First-principles data

| formula | space group | case | theory | density of electronic states g(E) within roughly 0.4 eV on either side of the Fermi level [states/eV per atom] |
|---|---|---|---|---|
| Sr4Ba5 | I4/mmm, no. 139 | v_{Ba} (q = 0) (next to 8 Ba), 27 atoms/cell | r²SCAN | 1.525 |